We ran ωB97X-D3(BJ) on the gas-phase protolysis WH2Cp2 + H2O2 → WH(OOH)Cp2 + H2 and found that its newly formed W–O bond distance in product 1 is 2.02 Å, its W-O Mayer BO (bond formed, product 1) is 0.89, its first product's Hirshfeld charge on tungsten is 0.31 e, its interatomic distance for the second product's new H-H bond is 0.76 Å and its Mayer bond index for the second product's new H-H bond is 1.00.